DFT results

Calculations on Fe replacing Cu in CuSiO₃ (copper metasilicate) [No. 51] (substitution level 1/8) with DFT (r2SCAN) (remark: not the ground state) yield a net spin magnetic moment per cell of 9 μB and a maximum local spin moment of 1.811 μB.
With DFT (PBEsol), we obtain for C replacing N (next to 4 Al) in Ga₄Al₃N₃P₄ [No. 8] (substitution level 1/9) (remark: doubtful) a net spin magnetic moment per cell of 0.044 μB and a maximum local spin moment of 0.030 μB.